Formula; Space group; Method; Average volume per atom [Å³/atom]
ThSrF6; #148; PET-MAD-S 1.6 (machine-learned potential); 24.8